Calculated properties

[RPBE] Si replacing Co at the coincidence heterointerface of CoSi(001) in the B20 structure and the Ti-terminated (111) face of TiN, Γ = 1/1.15 nm⁻² (antisite atoms), 6:15 surface-cell registry, azimuthal rotation 0°, TiN strained 1.5% and -2.4% (remark: the same calculation in r2SCAN missed its lab check; an idealized interface, with no sites tried inside the TiN; the interface was relaxed in a higher electronic state; the conductor would break within itself first): Rice-Wang change in the work of separation per antisite atom (negative if embrittling) (antisite atom on the TiN fracture surface) = -0.48 eV